According to r2SCAN+rVV10, CuMg₅Cl₁₂ (space group C2/m, no. 12) has a formation energy of -1.98 eV per atom.
According to DFT (r2SCAN), Na₂NpSnO₆ (space group P2₁/c, no. 14) has a formation energy of -2.41 eV per atom.
According to DFT (r2SCAN), CdInSiF₆ (space group C2, no. 5) has a formation energy of -2.70 eV per atom.
At the r2SCAN+U level, Bi₂NiRhO₆ (space group P2₁/c, no. 14) shows a formation energy of -1.22 eV per atom.
At the DFT (r2SCAN) level, Y₂AgC (space group P2₁/m, no. 11) shows a formation energy of -0.33 eV per atom.
According to r2SCAN+rVV10, KSrYCl6 (space group P-31c) has a formation energy of -2.67 eV per atom.
At the r2SCAN+rVV10 level, C11H11BrN2O2S (space group P-1) shows a formation energy of -0.12 eV per atom.
At the DFT (r2SCAN) level, LaSc₂O₄ (space group Fd3̄m, no. 227) shows a formation energy of -3.52 eV per atom.
According to DFT (r2SCAN), Mg₄SnS₆ (space group Cc, no. 9) has a formation energy of -1.25 eV per atom.
At the r2SCAN+U level, Sr3Fe2HfO9 (space group P-3m1) shows a formation energy of -2.71 eV per atom.
At the DFT (r2SCAN) level, BaYF₅ (space group P2₁/m, no. 11) shows a formation energy of -4.33 eV per atom.
At the r2SCAN+rVV10 level, Cs₂CuMoS₄ (space group Fddd, no. 70) shows a formation energy of -1.03 eV per atom.
At the DFT (r2SCAN) level, Sr₅Ca₄Mg₂ (space group Pbam, no. 55) shows a formation energy of 0.00 eV per atom.
At the r2SCAN+rVV10 level, Ba₆As₂NSe (space group P2₁/c, no. 14) shows a formation energy of -1.28 eV per atom.
According to DFT (r2SCAN), CaGeP2 (space group C2/c) has a formation energy of -0.65 eV per atom.
At the r2SCAN+rVV10 level, C₁₄H₈Cl₃N₃O₅Pb (space group P1̄, no. 2) shows a formation energy of -0.24 eV per atom.
According to DFT (r2SCAN), Li₆HgSn (space group R3̄m, no. 166) has a formation energy of -0.36 eV per atom.
According to DFT (r2SCAN), YCuF5 (space group C2/c) has a formation energy of -3.29 eV per atom.
At the DFT (r2SCAN) level, NbRuGe (space group P6̄2m, no. 189) shows a formation energy of -0.45 eV per atom.
According to DFT (r2SCAN), RuRhIn2 (space group Fm-3m) has a formation energy of -0.29 eV per atom.
According to r2SCAN+rVV10, C30H26MnN4O4S2 (space group P-1) has a formation energy of -0.13 eV per atom.
According to DFT (r2SCAN), Ba₃In₂ (space group C2/c, no. 15) has a formation energy of -0.51 eV per atom.
At the DFT (r2SCAN) level, TiMo₂B₂ (space group P4/mbm, no. 127) shows a formation energy of -0.68 eV per atom.
According to DFT (r2SCAN), Lu₂WO₆ (space group P2₁2₁2₁, no. 19) has a formation energy of -3.26 eV per atom.
According to DFT (r2SCAN), Zr2AgIn5 (space group Pbam) has a formation energy of -0.35 eV per atom.
According to r2SCAN+rVV10, Cs2LaPrS4 (space group P2/m) has a formation energy of -2.16 eV per atom.
According to DFT (r2SCAN), TaMnFeIr (space group F4̄3m, no. 216) has a formation energy of -0.35 eV per atom.
According to DFT (r2SCAN), LiBaNb2O6F (space group I-4m2) has a formation energy of -3.08 eV per atom.
According to DFT (r2SCAN), LiCaP₃O₉ (space group P1̄, no. 2) has a formation energy of -2.63 eV per atom.
According to DFT (r2SCAN), LaMgPd₄Sb₂ (space group R3̄m, no. 166) has a formation energy of -0.78 eV per atom.
According to r2SCAN+rVV10, K₃Ce₃InSe₈ (space group R3̄m, no. 166) has a formation energy of -1.70 eV per atom.
At the DFT (r2SCAN) level, V4Ni5 (space group I4/mmm) shows a formation energy of -0.13 eV per atom.